HfSi₄C₅ (R3m), using the TiSi₄C₅ cell parameters; PBEsol; ⟨d_NN⟩ 1.883 angstrom; average distance from the Hf site to its 4 nearest neighbors 2.072 angstrom
Hf2TiS3Se3, sheet, +3% biaxial strain in its plane; PBE; ⟨d_NN⟩ 2.546 angstrom; z_max − z_min of the atomic positions 2.896 angstrom; shortest Ti–neighbor distance in the first coordination shell 2.493 angstrom; longest Ti–X distance (X = first-shell neighbor) 2.614 angstrom
Cs₂Ag₄Cl₄IBr (Pm), uniaxial ε_[001] = -2.4%, ε_⊥ = 0; PBEsol; ⟨d_NN⟩ 2.734 angstrom; shortest Ag–neighbor distance in the first coordination shell 2.545 angstrom; longest Ag–X distance (X = first-shell neighbor) 2.904 angstrom
MgPbS₂ (P4̄m2), using the MgHgS₂ cell parameters; PBEsol; ⟨d_NN⟩ 2.421 angstrom; average distance from the Pb site to its 4 nearest neighbors 2.683 angstrom
Re2Se3Te (P3m1), on the lattice of W2Se3Te; PBE+D3(BJ); ⟨d_NN⟩ 2.550 angstrom; average distance from the Re site to its 6 nearest neighbors 2.574 angstrom
L12 MnNi3 (Pm-3m), +1% biaxial strain in the (111) plane, other dimensions held; PBEsol; ⟨d_NN⟩ 2.486 angstrom; shortest Ni–neighbor distance in the first coordination shell 2.486 angstrom; longest Ni–X distance (X = first-shell neighbor) 2.503 angstrom
KAuH₂O₂ (Pm), using the KAgH₂O₂ cell parameters; PBEsol; ⟨d_NN⟩ 1.445 angstrom; average distance from the Au site to its 9 nearest neighbors 2.482 angstrom
TiN, strained +1.5% in shear between [001] and [110]; PBE; ⟨d_NN⟩ 2.123 angstrom; shortest Ti–neighbor distance in the first coordination shell 2.123 angstrom; longest Ti–X distance (X = first-shell neighbor) 2.123 angstrom
SnPtSe₄, ultrathin sheet, +1.5% in-plane biaxial strain; PBEsol; ⟨d_NN⟩ 2.549 angstrom; z_max − z_min of the atomic positions 2.950 angstrom; shortest Pt–neighbor distance in the first coordination shell 2.515 angstrom; longest Pt–X distance (X = first-shell neighbor) 2.521 angstrom
A-type Lu2O3 (P-3m1), +1.5% biaxial strain in the (0001) plane, other dimensions held; PBEsol; ⟨d_NN⟩ 2.242 angstrom; shortest Lu–neighbor distance in the first coordination shell 2.169 angstrom; longest Lu–X distance (X = first-shell neighbor) 2.532 angstrom
HfTi3Si4 (Pmmm), +4.5% biaxial strain in the (010) plane, other dimensions held; PBE; ⟨d_NN⟩ 2.759 angstrom; shortest Ti–neighbor distance in the first coordination shell 2.732 angstrom; longest Ti–X distance (X = first-shell neighbor) 3.002 angstrom
BiTe (R-3m), +2.25% biaxial strain in the (0001) plane, other dimensions held; PBEsol; ⟨d_NN⟩ 3.251 angstrom; shortest Te–neighbor distance in the first coordination shell 3.251 angstrom; longest Te–X distance (X = first-shell neighbor) 3.251 angstrom
NbSSe, ultrathin sheet, +1.5% in-plane biaxial strain; PBE; ⟨d_NN⟩ 2.535 angstrom; z_max − z_min of the atomic positions 3.199 angstrom; shortest Se–neighbor distance in the first coordination shell 2.634 angstrom; longest Se–X distance (X = first-shell neighbor) 2.634 angstrom
PbSnSe₂ (Pmm2), using the PbSnS₂ cell parameters; PBE; ⟨d_NN⟩ 2.964 angstrom; average distance from the Se site to its 6 nearest neighbors 2.978 angstrom
HfZr₂SiO₈ (I4̄), strained +4.5% in shear between [001] and [100]; PBE; ⟨d_NN⟩ 1.890 angstrom; shortest Hf–neighbor distance in the first coordination shell 2.016 angstrom; longest Hf–X distance (X = first-shell neighbor) 2.045 angstrom
Cd₃SSeTe (P3m1), using the Hg₃SSeTe cell parameters; PBE; ⟨d_NN⟩ 2.680 angstrom; average distance from the Cd site to its 4 nearest neighbors 2.739 angstrom